Simulation summary

amorphous HfO₂ surface bearing 6.7 OH groups per nm², (dimethylamino)dimethyl(octyl)silane adsorbed, 2.39 nm² cell; r2SCAN+rVV10 (remark: includes a rearrangement of the surface; one patch of a glass that a learned potential made); shortest nitrogen–hydrogen distance, from the molecule to the surface 1.68 Å; net Bader charge on the adsorbed molecule 0.05 e
pristine (100) surface of TiN, H2 adsorbed on a full inhibitor layer of butylamine (bound by BuNH2 → C4H10N* + ½ H2; 5.6 per nm²), 1.78 nm² cell, gas at 10 Pa; transition-state theory on r2SCAN+rVV10 (remark: this method missed its lab check on layers' densities and losses); log10 of the equilibrium fractional coverage by the intact molecule at 250 °C, ignoring reactions -9.9
bare WC(0001), ending in W, reaction Hf(NMe2)4 → C8H23HfN4* + H* (by C-H scission; Hf(NMe2)4 = tetrakis(dimethylamido)hafnium) at a full inhibitor layer of aniline (bound by aniline → C6H6N* + ½ H2; 3.4 per nm²), 0.88 nm² cell, gas at 10 Pa; transition-state theory on r2SCAN+rVV10 (remark: not checked against measurements; crowded by its periodic images; from a constrained structure, not a true saddle; the layer has a lower form; with estimated vibrations); log₁₀ of the Arrhenius prefactor for the surface reaction starting from the adsorbed state, in s⁻¹, at 250 °C 8.3; log10 of the rate constant from the adsorbed state in s⁻¹ at 250 °C -11.5
clean Cu(100) surface, reaction HfCp(NMe2)3 → C11H22HfN3* + H* (by C-H scission; HfCp(NMe2)3 = (cyclopentadienyl)tris(dimethylamido)hafnium), 1.01 nm² cell, gas at 10 Pa; transition-state theory on optB88-vdW//r2SCAN+rVV10 (remark: r2SCAN+rVV10 missed its lab check on sticking probabilities; crowded by its periodic images); lg(k_rev/s⁻¹), T = 250 °C 6.8; log10 of the probability of reaction per gas-surface collision at 250 °C -7.5
bare Mo(110), reaction Mo(CO)6 → Mo(CO)5* + CO* at a full inhibitor layer of 3-hexyne (bound by hexyne → C6H9* + ½ H2; 3.3 per nm²), less one molecule per cell,, 1.54 nm² cell, gas at 10 Pa; transition-state theory on optB88-vdW//r2SCAN+rVV10 (remark: not checked against measurements; from a constrained structure, not a true saddle; other bonds change too; the inhibitors move aside, over an unknown barrier; the top may be a constrained point on the way into the layer; with estimated vibrations); log10(net TOF / s⁻¹) at 150 °C, without competing reactions 1.2; log10(net TOF / s⁻¹) at 250 °C, without competing reactions 0.3; log10(net TOF / s⁻¹) at 350 °C, without competing reactions -0.2
bare Ru(0001), reaction [C2H3O2]* + CoCp(CO)2 → [C2H3O2]Co(C5H5)(CO)* + CO (CoCp(CO)2 = dicarbonyl(cyclopentadienyl)cobalt) at a full inhibitor layer of acetic acid (bound by AcOH → C2H3O2* + ½ H2; 7.6 per nm²), 1.57 nm² cell, gas at 10 Pa; transition-state theory on rev-vdW-DF2//r2SCAN+rVV10 (remark: not checked against measurements; its electronic state is in doubt; with estimated vibrations); log10(net TOF / s⁻¹) at 150 °C, without competing reactions -26.3; log10(net TOF / s⁻¹) at 250 °C, without competing reactions -21.6; log10(net TOF / s⁻¹) at 350 °C, without competing reactions -18.3
SiO₂ (amorphous, 4.1 surface F per nm²), tetrakis(ethylmethylamido)hafnium adsorbed, 1.45 nm² cell; transition-state theory on ωB97M-V//r2SCAN+rVV10 (remark: not checked against measurements; one patch of a glass that a learned potential made; the slab has a lower form); Arrhenius activation energy of molecular desorption at 250 °C 1.24 eV; base-10 logarithm of the rate constant for desorption of the intact molecule in s⁻¹ at 150 °C 7.0; base-10 logarithm of the rate constant for desorption of the intact molecule in s⁻¹ at 250 °C 9.8; base-10 logarithm of the rate constant for desorption of the intact molecule in s⁻¹ at 350 °C 11.7; base-10 logarithm of the rate constant for desorption of the intact molecule in s⁻¹ at 450 °C 13.0
hydroxylated hexagonal La2O3(0001), with 10.0 OH per nm², reaction O-H* + HfCl4 → O-HfCl3* + HCl, 1.20 nm² cell, gas at 10 Pa; transition-state theory on r2SCAN+rVV10 (remark: this method missed its lab check on sticking probabilities; a higher saddle may lie on the way; other bonds change too; the saddle may be that of another motion; the slab has a lower form; the surface has many forms, and lower ones may exist); lg(k_rev/s⁻¹), T = 250 °C 10.8
amorphous Al₂O₃ surface bearing 7.2 OH groups per nm², reaction O-H* + MoO2Cl2 → O-MoO2Cl* + HCl at a full inhibitor layer of butylsilane (bound by SiH3(nBu) + H* → SiC4H11* + H2; 2.7 per nm²), less one molecule per cell,, 1.11 nm² cell, gas at 10 Pa; transition-state theory on optB88-vdW//r2SCAN+rVV10 (remark: not checked against measurements; one patch of a glass that a learned potential made; the separated products may be too high; the slab has a lower form; with estimated vibrations); Arrhenius activation energy for product desorption into the gas phase at 400 °C 0.41 eV; common logarithm of k_des in s⁻¹ for the volatile product at 400 °C 12.9
clean W(110) surface, trimethylaluminium adsorbed on a full inhibitor layer of butanethiol (bound by BuSH → C4H9S* + ½ H2; 6.1 per nm²), less one molecule per cell,, 1.48 nm² cell, gas at 10 Pa; transition-state theory on rev-vdW-DF2//r2SCAN+rVV10 (remark: not checked against measurements; the reference layer relaxed to a lower form; with estimated vibrations); log10 of the equilibrium fractional coverage by the intact molecule at 250 °C, ignoring reactions -8.9
amorphous Si₂N₂O substrate exposing 1.7 NH₂, 3.4 OH and 3.4 NH sites per square nanometer, tetrakis(dimethylamido)hafnium adsorbed on a full inhibitor layer of (dimethylamino)trimethylsilane (bound by SiMe3(NMe2) + H* → SiC3H9* + C2H7N; 2.5 per nm²), less one molecule per cell,, 1.18 nm² cell; transition-state theory on rev-vdW-DF2//r2SCAN+rVV10 (remark: not checked against measurements; one patch of a glass that a learned potential made; the slab has a lower form; with estimated vibrations); Arrhenius activation energy of molecular desorption at 250 °C 0.64 eV; base-10 logarithm of the rate constant for desorption of the intact molecule in s⁻¹ at 150 °C 11.5; base-10 logarithm of the rate constant for desorption of the intact molecule in s⁻¹ at 250 °C 13.0
a-Si₃N₄ (F: 4.3 nm⁻², NH: 4.3 nm⁻²), reaction N-H* + RuCp2 → N-Ru(C5H5)* + CpH (RuCp2 = bis(cyclopentadienyl)ruthenium), 1.16 nm² cell; optB88-vdW//r2SCAN+rVV10 (remark: r2SCAN+rVV10 missed its lab check on barriers; a higher saddle may lie on the way; its edge-sharing tetrahedra may be unusually reactive; one patch of a glass that a learned potential made; the slab has a lower form); transition-state energy relative to the adsorbed state 2.37 eV; ΔE‡ relative to the separated reactants 1.59 eV
Si(100)-(2×1), with one H on each dimer atom, carrying the product of Si-H* + MoCp2H2 → Si-MoH2(C5H5)* + CpH, reaction MoH2(C5H5)* + H2 → MoH3* + CpH, 1.18 nm² cell; optB88-vdW//r2SCAN+rVV10 (remark: not checked against measurements; the precursor's own reaction is doubtful); energy of the adsorbed products relative to the separated reactants 0.20 eV; reaction energy to the fully separated products, referenced to the separated reactants 2.89 eV; desorption energy E_des of the gas-phase product 2.69 eV
Mo native oxide, modeled as a-MoO₃ with 4.1 OH/nm², reaction O-H* + Ru(EtCp)2 → O-Ru(EtCp)* + EtCpH (Ru(EtCp)2 = bis(ethylcyclopentadienyl)ruthenium) at a full inhibitor layer of pyridine (bound by pyridine → C5H4N* + H*; 2.0 per nm²), 1.46 nm² cell, gas at 10 Pa; transition-state theory on optB88-vdW//r2SCAN+rVV10 (remark: not checked against measurements; a higher saddle may lie on the way; a structure isn't fully relaxed; its electronic state is in doubt; no saddle was found; one patch of a glass that a learned potential made; the products lie above the transition state; with estimated vibrations); log10(net TOF / s⁻¹) at 150 °C, without competing reactions -7.8; log10(net TOF / s⁻¹) at 250 °C, without competing reactions -4.9; log10(net TOF / s⁻¹) at 350 °C, without competing reactions -3.4